DFT results

At the PBE0-D3(BJ) level, gaseous Zr(OMe)4(CO) shows a shortest Zr-O distance (centre to ligand) of 1.930 Å, a longest Zr-O distance (centre to ligand) of 1.940 Å, a Zr-C distance (centre to ligand) of 2.966 Å, an intrinsic atomic orbital charge on the central Zr of 1.57 e and a Bader charge on the central Zr of 2.65 e.